Simulation summary

- BiAs₃ [No. 25]: r2SCAN+rVV10 ΔH_f 0.06 eV/atom
- Hf2SeS2 [Immm]: r²SCAN ΔH_f -1.59 eV/atom
- V₂PtGa [No. 123]: r²SCAN ΔH_f -0.52 eV/atom
- ordered Rb₀.₇₅K₀.₂₅Br [No. 221]: r2SCAN+rVV10 ΔH_f -1.98 eV/atom